Simulation summary

We ran RPBE at r2SCAN's lattice on substitutional platinum adjacent to the carbon interstitial in Si (charge state +1, Cs symmetry) and found that its mean bond length d_C–Si from the defect C to its 3 nearest Si atoms (64-atom host supercell, 1×1×1 k-mesh) is 1.829 angstrom.